Simulation summary

RPBE ΔSCF on r2SCAN+rVV10 geometries run on bare Rh(111), surface Rh atom (bonded to 9 Rh, and to N of the adsorbate; 0.2 Å above the adsorbate-free surface's top heavy atom) beside reacted N2O (split into N2 (on Rh) and O (on Rh)), coverage 1.01 per nm² (remark: other products may be lower) finished: Fermi-referenced Rh 3d5/2 XPS binding energy calibrated to a single measured peak = 307.31 eV, Rh 3d5/2 relative binding energy (substrate line set to zero) = 0.09 eV